First-principles data

* 2-atom rhodium nucleus on the clean TiN(100) surface, unreacted with the surface: r²SCAN+rVV10 (remark: this method missed its lab check) energy of the heaped or upright form less the flat-lying form 1.85 eV
* a 5-atom Al cluster on monolayer MoS2, unreacted with the surface: PBEsol (remark: the same calculation in r2SCAN+rVV10 missed its lab check; a larger cell may hold a lower, longer shape) energy of the heaped or upright form less the flat-lying form -0.18 eV
* a 3-atom Pt cluster on monolayer WSe2, unreacted with the surface: PBEsol (remark: the same calculation in r2SCAN+rVV10 missed its lab check) energy of the heaped or upright form less the flat-lying form -0.69 eV
* cluster of 5 Cu atoms on α-cristobalite SiO2(101) with 4.9 surface Cl per nm², unreacted with the surface: PBEsol (remark: the same calculation in r2SCAN+rVV10 missed its lab check; the program warned about an electronic state; the flat form isn't level) energy of the heaped or upright form less the flat-lying form -0.48 eV
* a 4-atom Al cluster on Si(111), with one CH3 on each top Si atom, unreacted with the surface: HSE06+D3(BJ)//r²SCAN+rVV10 (remark: the same calculation in r2SCAN+rVV10 missed its lab check) energy of the heaped or upright form less the flat-lying form 0.04 eV
* 6-atom indium nucleus on the clean ZrN(100) surface, unreacted with the surface: PBEsol (remark: the same calculation in r2SCAN+rVV10 missed its lab check) energy of the heaped or upright form less the flat-lying form 0.59 eV
* cluster of 4 Sn atoms on the bare (0001) surface of α-Al2O3, unreacted with the surface: rev-vdW-DF2 (remark: the same calculation in r2SCAN+rVV10 missed its lab check; the flat form isn't level) energy of the heaped or upright form less the flat-lying form 0.49 eV
* Au_3 cluster on the clean W-terminated WC(0001) surface, unreacted with the surface: r²SCAN+rVV10 (remark: this method missed its lab check) energy of the heaped or upright form less the flat-lying form 0.93 eV
* a 2-atom Ir cluster on monolayer MoTe2, unreacted with the surface: r²SCAN+rVV10 (remark: this method missed its lab check; rests on an intact structure that is metastable against reacting with the surface) energy of the heaped or upright form less the flat-lying form 0.14 eV
* cluster of 4 Pt atoms on Ru(0001), unreacted with the surface: RPBE (remark: the same calculation in r2SCAN+rVV10 missed its lab check; a larger cell may hold a lower, longer shape) energy of the heaped or upright form less the flat-lying form 0.92 eV
* 4-atom molybdenum cluster adsorbed on θ-TaN(0001) whose next N sites are all filled by NH, unreacted with the surface: PBEsol (remark: the same calculation in r2SCAN+rVV10 missed its lab check; rests on an intact structure that is metastable against reacting with the surface; an idealized termination) energy of the heaped or upright form less the flat-lying form -3.53 eV
* a 6-atom Ir cluster on monolayer h-BN, unreacted with the surface: rev-vdW-DF2 (remark: the same calculation in r2SCAN+rVV10 missed its lab check; the flat form isn't level) energy of the heaped or upright form less the flat-lying form -1.91 eV
* cluster of 4 Mo atoms on Ir(111), unreacted with the surface: RPBE (remark: the same calculation in r2SCAN+rVV10 missed its lab check; rests on an intact structure that is metastable against reacting with the surface) energy of the heaped or upright form less the flat-lying form 1.24 eV
* Pt_5/m-HfO2(-111) (clean surface), unreacted with the surface: r²SCAN+rVV10 (remark: this method missed its lab check; the flat form isn't level) energy of the heaped or upright form less the flat-lying form -0.65 eV
* Ag_4 cluster supported on a WS2 monolayer, unreacted with the surface: RPA@PBEsol//r²SCAN+rVV10 (remark: not checked against measurements; its convergence wasn't tested) energy of the heaped or upright form less the flat-lying form -0.14 eV
* homoepitaxial Pt cluster of 2 atoms on Pt(111), unreacted with the surface: RPBE (remark: the same calculation in r2SCAN+rVV10 missed its lab check) energy of the heaped or upright form less the flat-lying form 1.62 eV
* 4-atom antimony nucleus on the clean AlN(10-10) surface, unreacted with the surface: PBEsol (remark: the same calculation in r2SCAN+rVV10 missed its lab check) energy of the heaped or upright form less the flat-lying form 1.31 eV
* a 4-atom Sn cluster on Co(0001), unreacted with the surface: r²SCAN+rVV10 (remark: this method missed its lab check) energy of the heaped or upright form less the flat-lying form 1.19 eV